Simulation summary

Task: estimate the r2SCAN meta-GGA result for Si(111)/Er₃Si₅(0001) heterointerface with S atoms occupying Si sites (at a coverage of 0.65 × 10¹⁴ atoms cm⁻²) (remark: an idealized interface; this method failed its lab check).
Answer: segregation energy (from the interior of Si) -2.01 eV, segregation energy (from the interior of Er3Si5) 1.18 eV and shift of the electron barrier (doped less clean) -0.01 eV

Task: estimate the r²SCAN+rVV10 result for Pm-3m YZn(100) on I4/mmm K2HgO2(001) (remark: this method failed a lab check: work of separation).
Answer: work of separation 2.21 J/m²

Task: estimate the r²SCAN+rVV10 with HSE06 band edges result for I4122 CdAs2(100) on P-3m1 La2O3(01-11).
Answer: valence offset (film less substrate) 2.69 eV and conduction offset (film less substrate) -1.67 eV

Task: estimate the r²SCAN+rVV10 result for NbRu(110) [P4/mmm]/NdGa₂(10-12) [P6/mmm].
Answer: work of separation 3.16 J/m², shortest distance across 2.54 Å and contact potential 0.28 eV

Task: estimate the r²SCAN+rVV10 result for SrMg₂As₂(10-11) [P-3m1]/BN(110) [F-43m].
Answer: work of separation 0.64 J/m², shortest distance across 2.14 Å and interface dipole -0.67 eV

Task: estimate the HSE06+SOC result for the junction between HgₓMg₁₋ₓSe (x = 0.4375) and HgₓMg₁₋ₓSe (x = 0.625) on a (001) InP substrate.
Answer: electron barrier from the first layer into the second -0.393 eV, hole barrier from the first layer into the second -0.248 eV, calculated first layer's gap 1.535 eV and calculated second layer's gap 0.893 eV

Q: What does HSE06 hybrid DFT give for Si(001)/TiSi(111) heterointerface with Sb atoms occupying Si sites (at a coverage of 1.12 × 10¹⁴ atoms cm⁻²) (remark: an idealized interface; the same calculation in r2SCAN failed its lab check)?
A: The shift of the electron barrier (doped less clean) is -0.14 eV.

Q: What does r²SCAN+rVV10 with HSE06 band edges give for the Ba₃Nb₂O₈(0001) [R-3m]/Zn₂SnO₄(101) [Imma] [spinel (111)] interface?
A: The valence offset (film less substrate) is -1.57 eV and the conduction offset (film less substrate) is 1.80 eV.